Simulation summary

The S-H pair (S_C–H_i) in cubic diamond (C) (charge 0, spin 1/2, about Cs symmetry, nucleus: C with 3 C at 1.51 to 1.54 Å and 1 S at 1.78 Å, 1.78 Å from the atom with the most spin) was studied in HSE06, where its principal ¹³C hyperfine value (smallest in size) equals 137 MHz, its principal ¹³C hyperfine value (middle in size) equals 138 MHz, its principal ¹³C hyperfine value (largest in size) equals 167 MHz and its core-polarization part of the isotropic ¹³C hyperfine coupling equals -8.55 MHz.